Calculated properties

Ba2Ag (Amm2) / GGA-PBEsol / average DOS within approximately ±0.2 eV of the Fermi level: 0.934 states/eV per atom / average v_F: 3.126 10⁵ m/s / modulus of rigidity (Hill average): 8.28 GPa / polycrystalline Young's modulus (Hill): 21.43 GPa / free-carrier plasma energy averaged over all directions: 2.786 eV / orientation-averaged ρλ product: 25.98 10⁻¹⁶ Ω m²
ZrZn2Sb (#119) / M06-SX / average DOS within approximately ±0.2 eV of the Fermi level: 0.251 states/eV per atom / average v_F: 7.017 10⁵ m/s